DFT results

[r²SCAN] Cd5Zn5S8Se2 in Cm, No. 8, neutral vacancy on the selenium sublattice (V_{Se}) (site 2 of 2), 40-atom host supercell: mean outward displacement of first-shell atoms from the defect site = -0.257 Å, maximum atomic displacement in the host lattice = 0.664 Å
[r²SCAN] Hf4MoC3N2 in R-3m, No. 166, neutral vacancy on the carbon sublattice (V_{C}) (next to 3 Hf and 3 Mo), 30-atom host supercell: mean outward displacement of first-shell atoms from the defect site = 0.065 Å, maximum atomic displacement in the host lattice = 0.066 Å
[HSE] chalcopyrite ZnSiAs2 in I-42d, No. 122, zinc-site niobium (Nb_{Zn}), 1-in-10 replacement: theoretical max. energy gap near EF = 0.606 eV, theoretical energy separation between the highest filled and lowest empty states = 0.606 eV, total magnetization of the cell = 1 μB, largest local spin magnetic moment μ_spin = 0.641 μB; vs measured: undoped ZnSiAs2 (chalcopyrite, I-42d): band gap = 1.74 eV (300 K)
[r²SCAN] Nb3B2 (1 0 1) in P4/mbm, No. 127, d_slab = 5.8 Å: electronic density of states near the Fermi level (within about 0.2 eV) = 0.607 states/eV per atom